When LiAlS2 in P-3m1 is calculated with AM05, the atomic volume is 15.8 Å³ per atom.

We ran GGA-PBEsol on Pd6VTiSc4 in C2/m and found that its atomic volume is 16.6 Å³ per atom.

When Al2ZnSe2S2 in P2 is calculated with GGA-PBEsol, the conduction-band effective mass is 0.28 m_e.

When Pt4Zr3P4 in I-42m is calculated with r²SCAN, the density ρ is 9.145 g/cm^3, the average distance from each atom to its closest neighbor is 2.559 Å, the lattice parameter a is 6.024 Å, the c-axis length is 11.79 Å and the first-shell ⟨d⟩ at the P site is 2.720 Å.